Simulation summary

Calculations on the first intermediate in the aqueous cleavage of the Si-Si bond of SiH(OSiH3)(SiH3)-SiH3 (a cluster model of silicon's native oxide) by HF2⁻ with NH4⁺ (3 further explicit waters, etchant at 1 mol/L, its parts already together, associative path; at this point: adduct) with B3LYP-D4/C-PCM yield a Si-Si bond distance (bond to the leaving group) of 2.341 Å, a Si–F bond distance (new bond) of 2.289 Å and a ∠(new ligand–central atom–leaving group) of 77 degrees.

Calculations on beryllium incorporated on the indium sublattice (BeIn) in ordered In0.25Al0.75As (No. 215) (an ordered alloy, in the growth that favours it most, with chemical potentials relative to the elements of -0.1 eV for Be and -0.47 eV for In) with r2SCAN with HSE06 band edges + a hydrogenic model with r2SCAN's band mass (remark: not checked against measurements) yield a defect formation energy of the 0 charge state for EF at the valence band edge of 0.93 eV.